Calculated properties

Within MACE-MPA-0 (machine-learned potential), 4H-Au (P63/mmc) is found to have a softest optical mode frequency at q = 0 (negative if unstable) of 28.59 cm^-1.